Simulation summary

- Ti₅MnRh₄ (P4/mmm): HSE03 computed E_gap 0.00 eV
- NbPt₂ (I4/mmm), (110) surface plane, t_film = 11.9 Å: HISS computed E_gap 0.00 eV